Q: What does r²SCAN give for a MoMn2P12(20-1) slab (C2/c, #15) (terminated by P over P, P and P, from the bulk band edges)?
A: The EA is 5.24 eV.

Task: estimate the r2SCAN+rVV10 with HSE06 band edges result for interstitial Cl (Cl_i) in Tb2SiCl2 (P-3m1, #164) (remark: 4f levels left out).
Answer: (0/-1) defect level above the top of the valence band 0.03 eV and (0/-1) defect level below the bottom of the conduction band 0.16 eV

Task: estimate the r²SCAN result for dilute-limit V incorporation in Ti4Ni2O (Fd-3m, #227) (remark: it replaces Ti).
Answer: solution energy E_sol at solute saturation -0.16 eV, volume change -3.4 Å³ per solute atom and magnetic moment m of the solute 0.5 μB

Q: What does r2SCAN with HSE06 band edges give for a vanadium-on-Zn antisite in BaZn3V2O8(OH)2 (R-3m, #166) (remark: By its imaginary polar vibration the perfect crystal would distort at 0 K, and these numbers are for the undistorted form)?
A: The no-phonon line energy for electron trapping by the defect in charge state +2 is 2.60 eV, the relaxation energy for electron capture in charge state +2 is 1.25 eV, the average phonon energy for electron capture in charge state +2 is 84 meV, the classical electron capture barrier for charge state +2 is 0.37 eV, the luminescence peak if a centre of charge +2 captures an electron radiatively is 1.36 eV and the full width at half maximum of the emission band at 300 K for electron capture at charge +2 is 0.79 eV.